First-principles data

reaction 5 Nb(CH3)3Cl2(g) + 3 SiCl4(g) + 37/2 H2(g) → Nb5Si3(s) + 15 CH4(g) + 22 HCl(g) | rev-vdW-DF2 (remark: this method missed its lab check, putting depositions too far uphill) | reaction energy from total electronic energies: -2.83 eV | reaction free energy at 200 °C with each gas at 1 bar: -7.63 eV | reaction free energy at 300 °C with each gas at 1 bar: -8.89 eV | reaction free energy at 400 °C with each gas at 1 bar: -10.07 eV
reaction Ru(acac)2(CO)2(g) + 1/9 (CH3)3CNH2(g) → Ru(s) + Hacac(g) + 16/9 CH3CCH(g) + 2 CO2(g) + 1/9 HCN(g), Hacac: acetylacetone (enol), acac: acetylacetonate | rev-vdW-DF2 (remark: this method missed its lab check, putting depositions too far uphill) | reaction energy from total electronic energies: 3.52 eV | reaction free energy at 200 °C with each gas at 1 bar: 0.39 eV | reaction free energy at 300 °C with each gas at 1 bar: -0.19 eV | reaction free energy at 400 °C with each gas at 1 bar: -0.78 eV